When LiMgOs2O8 (Cmmm) is calculated with r2SCAN, the volume per atom is 10.9 Å3/atom.

When TlLi₅S₄ (R-3m, no. 166) is calculated with r2SCAN, the theoretical density is 3.25 g/cm³, the signed distance to the hull of all other phases (positive above) is 37 meV atom⁻¹ and the cohesive energy Ec is 3.35 eV/atom.